Calculated properties

| formula | symmetry | case | method | result | experiment |
|---|---|---|---|---|---|
| YInSe3 | R3c | (11-20) surface plane, film thickness 14.1 Å | vdW-DF-C09 | electron affinity χ 4.77 eV | - |
| YZnNiGe2 | I-4m2 | Zr substituting for Y, 1 in 5 | HSE06 | energy of substitution 1.14 eV | - |
| lanthanum dititanate | C2/m | - | vdW-DF-cx | calculated smallest direct gap 4.141 eV | La2Ti2O7 (monoclinic perovskite, P21): band gap = 3.8 eV |
| BaMg2Ge2 | I4/mmm | (100) surface plane, film thickness 4.6 Å | r2SCAN | work function φ 2.63 eV | - |